Computed values

PbSe2Sr4Te3 (Cm, No. 8) | hybrid DFT (HSE06) (remark: doubtful: it includes the strain energy of another functional's geometry) | energy of mixing from Sr4PbSe5 and Sr4PbTe5 in the I4/m structure 17.46 meV/atom